GaN(0001), with NH2 on three in four of the top Ga atoms and NH3 on the rest, after adsorbing 1.9 HF per nm², 1.05 nm² cell
functional: r²SCAN+rVV10
remark: the polar slab has an unscreened field
highest occupied level of the slab's upper half (relative to vacuum): -4.99 eV
lowest unoccupied level of the slab's upper half (relative to vacuum): -1.50 eV

a rearranged form of bare monoclinic ZrO2(001), after adsorbing 2.8 HCl per nm², 1.07 nm² cell
functional: HSE06//r²SCAN+rVV10
remark: a rebuilt layer, which a real surface needn't reach
highest occupied level of the slab's upper half (relative to vacuum): -8.57 eV
lowest unoccupied level of the slab's upper half (relative to vacuum): -3.10 eV

α-quartz SiO2(10-10) with 7.6 vicinal silanols per nm², after adsorbing 0.8 HF per nm², 1.31 nm² surface cell
functional: HSE06//r²SCAN+rVV10
highest occupied level of the slab's upper half (relative to vacuum): -9.28 eV
lowest unoccupied level of the slab's upper half (relative to vacuum): -1.43 eV

Ge(100)-(2×1), with one Cl on each dimer atom, after replacing 1.6 Cl per nm² by F, 1.28 nm² cell
functional: r²SCAN+rVV10
remark: this method missed its lab check on level shifts
highest occupied level of the slab's upper half (relative to vacuum): -6.55 eV
lowest unoccupied level of the slab's upper half (relative to vacuum): -5.21 eV

2.0 HBr nm⁻² on initially bare Si(111) with the (2×2) adatom–rest-atom reconstruction, 1.53 nm² surface cell
functional: HSE06//r²SCAN+rVV10
remark: a rebuilt layer, which a real surface needn't reach; r2SCAN+rVV10 missed its lab check on level shifts
highest occupied level of the slab's upper half (relative to vacuum): -5.66 eV
lowest unoccupied level of the slab's upper half (relative to vacuum): -4.05 eV